Relaxed structures from a DFT study of a Si vacancy near the interface of Si3N4 on Si(111)

They can include metastable forms and reference structures, such as a clean host or a free molecule. Learned potentials proposed many of the starting structures, and made any amorphous part.

A periodic cell (H25N83Si171, charge -2), relaxed in HSE06:
279
Lattice="11.5491 0 0 0 13.3358 0 -0.9832 0.6514 26.3475" pbc="T T T"
Si 7.431 6.508 0.45
Si 1.611 3.392 0.493
Si 11.141 6.688 0.466
Si 3.613 6.924 0.562
Si 11.229 0.315 0.729
Si 5.28 3.602 0.709
Si 1.779 10.182 0.665
Si 5.69 10.209 0.713
Si 3.495 0.191 0.774
Si 9.318 10.236 0.934
Si 9.347 3.388 0.996
Si 7.492 0.189 1.148
Si 1.639 5.695 1.177
Si 11.313 8.998 1.289
Si 7.472 8.849 1.396
Si 5.442 5.766 1.528
Si 3.684 9.101 1.458
Si 1.576 12.399 1.499
Si 3.482 2.388 1.578
Si 7.262 2.481 1.615
Si 9.322 5.668 1.593
Si 5.469 12.406 1.554
Si 11.325 2.413 1.723
Si 9.434 12.424 1.806
Si 1.667 5.706 3.649
Si 11.318 9.023 3.738
Si 7.44 8.987 3.797
Si 3.633 9.063 3.823
Si 3.549 2.399 3.924
Si 9.344 5.72 3.937
Si 5.5 5.755 3.89
Si 1.623 12.406 3.874
Si 5.481 12.419 3.897
Si 7.374 2.428 3.954
Si 11.294 2.388 4.035
Si 9.415 12.4 4.088
Si 1.688 7.912 4.547
Si 3.545 4.636 4.631
Si 11.322 4.645 4.641
Si 9.389 7.957 4.636
Si 7.413 11.248 4.613
Si 3.566 11.281 4.624
Si 5.473 1.295 4.735
Si 7.403 4.636 4.725
Si 5.517 7.959 4.689
Si 11.322 11.223 4.701
Si 1.66 1.267 4.76
Si 9.315 1.311 4.769
Si 1.69 7.92 6.948
Si -0.243 4.624 7.001
Si 3.587 4.599 7.012
Si 5.505 7.963 7.045
Si 9.366 7.956 7.005
Si -0.252 11.285 7.043
Si 3.583 11.29 6.972
Si 7.4 11.313 6.986
Si 1.664 1.276 7.108
Si 5.514 1.306 7.085
Si 9.295 1.283 7.121
Si 7.403 4.615 7.068
Si 1.677 10.16 7.728
Si 9.33 10.192 7.734
Si 9.367 3.529 7.809
Si -0.243 6.836 7.768
Si 3.594 6.803 7.814
Si 7.427 6.84 7.804
Si 5.493 10.195 7.811
Si 3.605 13.487 7.818
Si -0.29 0.195 7.86
Si 1.653 3.518 7.864
Si 5.49 3.523 7.918
Si 7.376 13.488 7.957
Si -0.211 6.845 10.124
Si 1.674 10.216 10.054
Si 9.338 10.209 10.064
Si 9.435 3.583 10.16
Si 3.628 6.774 10.188
Si 7.384 6.824 10.157
Si 5.464 10.195 10.178
Si -0.328 13.545 10.238
Si 3.621 13.484 10.155
Si 7.341 0.383 10.334
Si 5.735 3.378 10.269
Si 1.654 3.478 10.254
H 8.138 3.001 10.633
Si -0.259 9.099 10.707
Si 3.673 2.4 10.8
Si 3.525 9.018 10.816
Si 7.424 9.067 10.825
Si 9.367 5.795 10.867
Si 1.658 12.434 10.868
Si 9.24 12.414 10.866
Si 1.683 5.727 11.003
Si -0.301 2.452 11.11
Si 5.526 5.63 11.06
Si 5.5 12.38 11.066
Si -0.311 9.076 12.998
Si 3.605 2.337 13.113
Si 3.45 9.031 13.13
Si 7.377 9.071 13.146
Si 9.325 5.76 13.201
Si 1.638 12.448 13.208
Si 9.322 12.377 13.203
Si 1.759 5.786 13.396
Si 5.574 5.715 13.519
Si 5.367 12.299 13.507
Si -0.355 2.558 13.551
Si 9.335 8.017 13.874
Si -0.244 11.262 13.884
Si 1.639 1.375 14.011
Si 5.412 8.072 13.977
Si 7.412 11.239 14.013
Si 3.635 4.456 14.087
Si 1.505 8.05 14.058
Si 3.368 11.109 14.146
Si -0.27 5.019 14.207
Si 9.489 1.059 14.406
Si 5.258 1.152 14.403
Si 7.592 4.654 14.425
Si 7.369 2.24 14.818
H 7.577 11.034 15.49
N 9.668 8.217 15.594
N 5.37 8.684 15.607
N 0.149 11.192 15.626
N 1.897 1.482 15.732
N 3.534 3.855 15.7
N -0.55 5.87 15.835
N 1.034 8.415 15.796
N 3 10.447 15.807
H 9.372 9.12 15.949
N 9.921 13.54 15.902
N 4.684 1.147 16.131
N 8.066 4.934 16.116
H 6.131 8.343 16.188
H 1.511 0.768 16.349
Si 3.301 2.224 16.326
Si -0.432 7.613 16.3
Si 1.336 10.088 16.307
N 7.1 2.321 16.587
H -0.374 3.146 16.575
Si 4.31 9.579 16.608
Si 9.706 5.037 16.662
Si -0.545 12.358 16.676
N 10.23 3.395 16.836
Si 7.086 3.954 17.25
Si 8.816 13.321 17.209
Si 5.968 1.197 17.302
Si 4.01 4.375 17.281
N 7.081 13.044 17.258
H 3.245 7.643 17.503
H 8.187 7.817 17.544
N 5.607 4.586 17.558
H 3.536 12.469 17.598
H 1.994 5.452 17.67
N 5.239 10.578 17.664
N 9.707 11.885 17.699
N 0.679 13.032 17.737
N 3.675 8.518 17.789
N 3.222 2.873 17.907
N 2.934 5.531 18.037
N 10.843 8.157 18.05
N 1.006 10.39 18.02
Si 6.628 11.527 18.015
H 0.351 0.545 18.186
N 9.619 5.795 18.213
Si 9.633 2.717 18.274
N 9.38 1.043 18.429
Si 9.291 7.423 18.412
N 7.855 10.369 18.53
N 3.237 12.155 18.515
N 8.144 3.576 18.629
Si 1.577 11.918 18.709
H 10.279 5.437 18.891
N 5.169 1.469 19
Si 0.094 9.338 19.035
H 0.153 3.504 19.129
Si 4.477 11.16 19.163
Si 9.251 11.204 19.157
Si 4.444 8.386 19.294
Si 3.784 2.563 19.446
N -0.605 2.901 19.416
N 6.135 8.114 19.374
H 7.333 1.075 19.536
N 5.903 12.083 19.463
Si 3.086 5.58 19.742
Si 7.346 9.258 19.671
Si 8.689 0.668 19.939
H 1.663 1.752 19.922
N 8.48 7.79 19.999
N 10.352 10.147 20.018
N 3.71 7.132 20.143
Si 5.602 13.604 20.145
Si 7.792 4.172 20.161
N 4.069 4.17 20.277
N 6.619 5.419 20.294
N 4.143 9.82 20.258
N 8.603 12.329 20.32
N 1.19 9.002 20.355
N 1.518 11.96 20.443
N 2.466 1.979 20.501
N 1.532 6.11 20.535
Si 6.842 7.019 20.473
Si 2.208 7.691 20.828
H 9.077 7.902 20.823
N 9.279 4.516 20.933
Si 10.375 3.163 20.99
N 9.177 1.819 21.146
N 6.777 3.242 21.231
Si 5.514 4.419 21.221
N 7.208 9.937 21.21
N 4.386 12.969 21.245
Si 1.371 10.486 21.373
N 6.585 0.658 21.557
Si 2.785 12.514 21.605
Si 7.747 11.548 21.71
N 0.329 3.916 21.779
Si 10.222 10.099 21.789
Si 0.665 5.575 21.901
Si 7.62 1.967 21.968
Si 3.777 9.651 22.022
N 6.54 7.357 22.145
Si 2.096 1.956 22.209
N 2.756 10.939 22.33
N 2.731 8.266 22.373
Si 9.434 5.032 22.521
N -0.838 6.205 22.521
Si 6.61 8.98 22.54
N 0.158 10.437 22.522
N 9.127 11.165 22.599
Si 5.499 13.146 22.554
N 9.616 8.698 22.755
N 2.446 13.673 22.766
N 5.198 4.989 22.869
N 6.535 11.893 22.993
H 2.606 5.484 23.105
N 5.086 9.554 23.056
N 0.62 1.924 23.186
N 3.348 2.693 23.251
N 8.067 5.509 23.321
N 1.689 5.888 23.277
N 9.957 3.611 23.401
Si 6.47 6.112 23.389
Si 0.104 3.522 23.483
N 7.824 1.903 23.664
Si 10.484 7.474 23.652
Si 1.976 7.546 23.77
Si 8.909 9.922 23.788
Si 3.312 1.077 24.029
Si 4.408 3.853 24.004
N 4.977 13.91 24
N 0.428 8.206 24.124
N 7.29 9.54 24.071
Si 5.949 10.66 24.062
Si 0.19 9.941 24.18
Si 6.37 1.526 24.556
Si 9.135 2.672 24.589
Si 0.602 1.719 24.899
N 5.614 2.983 24.87
N 10.171 10.151 24.904
Si 8.36 5.703 25.006
H 3.898 7.99 24.961
H 2.018 11.189 24.976
N 6.74 6.452 25.146
N 9.684 6.877 25.127
N 0.639 3.494 25.155
H 6.289 3.653 25.231
N 2.964 7.655 25.165
H 4.963 12.257 25.219
N 10.364 1.476 25.347
H 3.389 5.569 25.319
N 1.124 10.825 25.274
H 10.13 11.058 25.349
N 2.173 0.997 25.38
N 3.889 4.692 25.391
N 5.067 11.254 25.373
N 8.547 4.037 25.593
H 7.679 13.331 25.612
H 8.153 11.266 25.839
N 7.075 0.766 25.861

A periodic cell (H25N83Si171, charge +2), relaxed in HSE06:
279
Lattice="11.5491 0 0 0 13.3358 0 -0.9832 0.6514 26.3475" pbc="T T T"
Si 7.44 6.505 0.44
Si 1.616 3.4 0.474
Si 11.147 6.691 0.451
Si 3.618 6.93 0.552
Si 11.229 0.32 0.712
Si 5.285 3.606 0.689
Si 1.786 10.187 0.65
Si 5.691 10.212 0.704
Si 3.491 0.195 0.763
Si 9.32 10.241 0.914
Si 9.356 3.391 0.981
Si 7.493 0.19 1.138
Si 1.646 5.699 1.16
Si 11.316 9.006 1.235
Si 7.477 8.852 1.371
Si 3.687 9.105 1.442
Si 3.486 2.394 1.549
Si 5.445 5.769 1.506
Si 1.573 12.403 1.478
Si 5.467 12.412 1.529
Si 7.266 2.486 1.582
Si 9.334 5.672 1.577
Si 11.334 2.419 1.697
Si 9.438 12.427 1.78
Si 1.667 5.711 3.634
Si 11.323 9.029 3.697
Si 7.446 8.987 3.769
Si 3.631 9.065 3.8
Si 1.625 12.411 3.847
Si 3.547 2.405 3.89
Si 7.384 2.436 3.918
Si 9.354 5.735 3.91
Si 5.503 5.765 3.864
Si 5.477 12.42 3.865
Si 11.305 2.397 4.004
Si 9.427 12.4 4.059
Si 1.686 7.917 4.52
Si 3.554 4.637 4.598
Si 11.32 4.648 4.621
Si 9.398 7.971 4.606
Si 3.564 11.284 4.591
Si 7.417 11.257 4.557
Si 1.665 1.271 4.726
Si 5.477 1.301 4.669
Si 9.328 1.316 4.709
Si 7.414 4.649 4.668
Si 5.518 7.969 4.658
Si 11.33 11.221 4.668
Si 1.685 7.925 6.917
Si 3.579 11.291 6.933
Si 7.403 11.267 6.928
Si 5.483 1.307 7.012
Si -0.243 4.638 6.986
Si 3.555 4.624 6.981
Si 7.428 4.654 7.001
Si 5.502 7.97 7.011
Si 9.371 7.966 6.972
Si -0.236 11.287 7.007
Si 1.667 1.288 7.071
Si 9.343 1.297 7.052
Si 1.682 10.157 7.706
Si 9.347 10.208 7.704
Si 1.645 3.519 7.847
Si 5.515 3.541 7.781
Si 9.345 3.525 7.779
Si -0.248 6.847 7.751
Si 3.594 6.818 7.79
Si 7.426 6.866 7.772
Si 5.484 10.204 7.777
Si -0.271 13.527 7.824
Si 3.596 13.483 7.78
Si 7.393 13.507 7.774
Si 1.68 10.184 10.026
Si 9.317 10.231 10.027
Si 5.571 3.549 10.125
Si 9.332 3.522 10.113
Si -0.255 6.836 10.097
Si 7.399 6.871 10.12
Si 5.483 10.204 10.136
Si 7.368 13.336 10.117
Si 3.6 13.485 10.111
Si 1.62 3.534 10.227
Si 3.619 6.761 10.157
Si -0.259 13.563 10.195
Si -0.275 9.116 10.717
Si 3.662 2.367 10.849
Si 3.551 9.016 10.83
Si 7.432 9.101 10.836
Si 9.31 5.749 10.862
Si 1.684 12.4 10.886
Si 9.371 12.436 10.928
Si 1.664 5.764 11.021
Si -0.354 2.427 11.136
Si 5.583 5.713 11.109
Si 5.425 12.396 11.121
Si -0.274 9.116 13.003
Si 3.439 9.041 13.139
Si 7.393 9.089 13.149
Si 3.625 2.347 13.155
Si 9.402 5.849 13.184
Si 1.651 12.471 13.222
Si 9.338 12.382 13.256
Si 1.757 5.803 13.41
Si -0.352 2.589 13.577
Si 5.522 5.784 13.566
Si 5.357 12.265 13.553
Si 9.376 8.093 13.88
Si -0.215 11.278 13.915
Si 1.64 1.388 14.03
Si 5.414 8.143 13.999
Si 7.422 11.241 14.031
H 7.41 3.371 14.097
Si 3.618 4.461 14.121
Si 1.51 8.059 14.087
Si 3.346 11.101 14.173
Si -0.259 5.038 14.251
Si 9.559 1.044 14.46
Si 5.201 1.086 14.463
Si 7.624 5.033 14.47
Si 7.366 1.973 14.923
H 7.597 11.041 15.5
N 9.683 8.232 15.593
N 5.398 8.738 15.615
N 0.167 11.201 15.637
N 1.886 1.482 15.743
N 3.516 3.846 15.71
N 1.039 8.422 15.801
N 3.005 10.447 15.813
N -0.548 5.875 15.853
N 9.943 13.523 15.931
H 9.343 9.098 15.997
N 8.095 4.911 16.106
N 4.658 1.129 16.167
H 6.174 8.421 16.189
Si -0.425 7.63 16.333
Si 1.344 10.092 16.336
H 1.495 0.764 16.359
Si 3.282 2.223 16.362
N 7.073 2.307 16.59
H -0.351 3.145 16.635
Si 4.316 9.593 16.64
Si 9.745 5.023 16.714
Si -0.524 12.343 16.722
N 10.233 3.373 16.841
Si 8.827 13.298 17.243
Si 7.082 3.949 17.256
Si 4 4.385 17.296
N 7.082 13.041 17.252
Si 5.942 1.176 17.361
N 5.61 4.602 17.494
H 3.249 7.641 17.514
H 8.225 7.83 17.547
H 3.543 12.469 17.61
H 1.99 5.453 17.687
N 5.24 10.59 17.678
N 9.715 11.867 17.714
N 3.679 8.519 17.793
N 0.695 13.044 17.754
N 3.225 2.883 17.922
N 2.936 5.545 18.037
N 1.001 10.403 18.028
Si 6.632 11.523 18.038
N 10.85 8.162 18.05
H 0.351 0.547 18.213
N 9.625 5.795 18.236
Si 9.639 2.702 18.298
N 9.376 1.034 18.443
Si 9.302 7.426 18.444
N 7.858 10.365 18.536
N 3.244 12.157 18.526
N 8.142 3.578 18.615
Si 1.588 11.926 18.736
N 5.163 1.471 19.011
H 10.033 5.335 19.041
Si 0.1 9.34 19.054
H 0.138 3.521 19.155
Si 4.481 11.169 19.193
Si 9.252 11.191 19.18
Si 4.451 8.39 19.306
N -0.608 2.898 19.429
N 6.141 8.113 19.369
H 7.33 1.062 19.535
Si 3.77 2.571 19.473
N 5.91 12.095 19.47
Si 7.348 9.256 19.683
Si 3.084 5.589 19.75
H 1.669 1.715 19.93
Si 8.683 0.659 19.962
N 8.484 7.784 20.011
N 10.354 10.136 20.026
N 3.717 7.134 20.148
Si 7.783 4.167 20.164
Si 5.601 13.606 20.166
N 4.071 4.174 20.269
N 6.613 5.415 20.278
N 4.15 9.823 20.269
N 8.604 12.321 20.331
N 1.201 9.006 20.356
N 2.461 1.981 20.505
N 1.537 6.115 20.533
Si 6.835 7.014 20.474
N 1.519 11.961 20.458
Si 2.215 7.693 20.835
H 9.074 7.897 20.843
N 9.28 4.521 20.914
Si 10.375 3.157 21.014
N 9.167 1.821 21.149
N 6.771 3.239 21.224
Si 5.513 4.422 21.224
N 7.212 9.935 21.219
N 4.387 12.959 21.252
Si 1.377 10.483 21.387
N 6.582 0.66 21.567
Si 2.785 12.511 21.623
Si 7.752 11.54 21.729
N 0.335 3.92 21.771
Si 10.225 10.093 21.802
Si 0.668 5.578 21.896
Si 7.613 1.971 21.975
Si 3.781 9.649 22.038
N 6.536 7.353 22.143
Si 2.092 1.959 22.214
N 2.759 10.938 22.343
N 2.732 8.267 22.378
Si 9.433 5.042 22.506
N -0.838 6.209 22.51
Si 6.613 8.974 22.55
N 0.161 10.43 22.529
N 9.133 11.162 22.612
Si 5.5 13.141 22.566
N 9.615 8.695 22.762
N 2.444 13.678 22.771
N 5.2 4.988 22.868
N 6.54 11.892 23.003
H 2.602 5.48 23.108
N 5.091 9.549 23.066
N 0.615 1.929 23.179
N 3.346 2.696 23.251
N 8.067 5.511 23.311
N 1.685 5.887 23.278
N 9.955 3.605 23.371
Si 6.468 6.111 23.386
Si 0.107 3.532 23.474
Si 10.489 7.472 23.649
N 7.817 1.913 23.667
Si 1.975 7.543 23.772
Si 8.912 9.917 23.8
Si 3.313 1.081 24.03
Si 4.406 3.855 24
N 4.976 13.911 24.007
N 0.428 8.203 24.137
N 7.293 9.534 24.082
Si 5.953 10.656 24.069
Si 0.196 9.938 24.185
Si 6.366 1.532 24.559
Si 9.136 2.675 24.574
Si 0.599 1.722 24.888
N 5.61 2.989 24.881
N 10.177 10.161 24.919
Si 8.367 5.704 24.991
H 3.9 7.995 24.953
H 2.025 11.199 24.96
N 0.633 3.501 25.147
N 6.746 6.451 25.146
N 9.69 6.874 25.124
H 6.296 3.664 25.213
N 2.969 7.654 25.163
H 4.954 12.258 25.209
N 10.363 1.48 25.34
H 3.39 5.581 25.309
N 1.137 10.828 25.269
H 10.142 11.099 25.299
N 2.168 1.004 25.378
N 3.886 4.702 25.383
N 5.068 11.257 25.374
N 8.561 4.042 25.583
H 7.664 13.318 25.598
H 8.143 11.28 25.825
N 7.079 0.765 25.858
